Simulation summary

orthorhombic P3 Rb2 [No. 69], neutral P vacancy (VP) (site 1 of 2), 30-atom supercell, P-rich conditions by SevenNet-l3i5+D3(BJ) (machine-learned potential) -> defect formation enthalpy ΔHf -0.07 eV
monoclinic Cd1 O2 Zn1 [No. 8], neutral Zn vacancy (VZn) (site 3 of 4), relative to the pure elements, supercell of 32 atoms by MACE-MPA-0 (machine-learned potential) -> defect formation enthalpy ΔHf 4.52 eV
Am [I4/mmm], neutral C interstitial, 32-atom cell, from the pure elements by LDA (remark: doubtful: it includes the strain energy of another functional's geometry) -> defect formation enthalpy ΔHf 1.07 eV
Hf2Sn2S3Se5 [P3m1], neutral Se-on-Sn antisite (next to 6 Se), 36-atom cell, from the pure elements by rVV10 -> defect formation enthalpy ΔHf 1.32 eV